{"compound": "rhombohedral RhNb7", "space_group": "R-3m", "method": "r²SCAN", "mean Bader basin volume (Nb) [Å³]": 16.9, "mean Bader basin volume (Rh) [Å³]": 20.5}
{"compound": "LiHg2Br5", "space_group": "P1", "method": "r2SCAN+rVV10", "mean Bader basin volume (Li) [Å³]": 4.0, "mean Bader basin volume (Hg) [Å³]": 25.4, "mean Bader basin volume (Br) [Å³]": 35.6}
{"compound": "monoclinic SnPbCa2Cl8", "space_group": "P2/m", "method": "r2SCAN+rVV10", "mean Bader basin volume (Ca) [Å³]": 13.4, "mean Bader basin volume (Pb) [Å³]": 24.0, "mean Bader basin volume (Sn) [Å³]": 22.2, "mean Bader basin volume (Cl) [Å³]": 34.1}
{"compound": "CrGeON", "space_group": "P4/nmm", "method": "r2SCAN+rVV10", "mean Bader basin volume (Cr) [Å³]": 9.7, "mean Bader basin volume (Ge) [Å³]": 16.1, "mean Bader basin volume (O) [Å³]": 12.5, "mean Bader basin volume (N) [Å³]": 13.8}
{"compound": "tetragonal Rh15MnCr4", "space_group": "P4/mmm", "method": "r²SCAN", "mean Bader basin volume (Cr) [Å³]": 9.6, "mean Bader basin volume (Mn) [Å³]": 9.9, "mean Bader basin volume (Rh) [Å³]": 14.9}
{"compound": "GaH4Br", "space_group": "P1", "method": "r2SCAN+rVV10", "mean Bader basin volume (Ga) [Å³]": 28.1, "mean Bader basin volume (H) [Å³]": 9.8, "mean Bader basin volume (Br) [Å³]": 35.9}
{"compound": "monoclinic Sc2I3", "space_group": "C2/m", "method": "r2SCAN+rVV10", "mean Bader basin volume (Sc) [Å³]": 17.4, "mean Bader basin volume (I) [Å³]": 45.5}
{"compound": "monoclinic AuTeO4", "space_group": "C2/m", "method": "r²SCAN", "mean Bader basin volume (Au) [Å³]": 20.3, "mean Bader basin volume (Te) [Å³]": 8.9, "mean Bader basin volume (O) [Å³]": 12.0}
{"compound": "tetragonal NbRhO4", "space_group": "I4_1md", "method": "r²SCAN", "mean Bader basin volume (Rh) [Å³]": 11.6, "mean Bader basin volume (Nb) [Å³]": 9.0, "mean Bader basin volume (O) [Å³]": 11.7}
{"compound": "triclinic C16H12O10", "space_group": "P-1", "method": "r2SCAN+rVV10", "mean Bader basin volume (C) [Å³]": 8.6, "mean Bader basin volume (H) [Å³]": 3.8, "mean Bader basin volume (O) [Å³]": 16.9}
{"compound": "orthorhombic zinc tantalate", "space_group": "Pbcn", "method": "r²SCAN", "mean Bader basin volume (Zn) [Å³]": 9.0, "mean Bader basin volume (Ta) [Å³]": 9.0, "mean Bader basin volume (O) [Å³]": 12.5}
{"compound": "Rb2Fe2O(AsO4)2", "space_group": "Pnma", "method": "r2SCAN+U", "mean Bader basin volume (Rb) [Å³]": 26.8, "mean Bader basin volume (Fe) [Å³]": 7.7, "mean Bader basin volume (As) [Å³]": 7.8, "mean Bader basin volume (O) [Å³]": 16.0}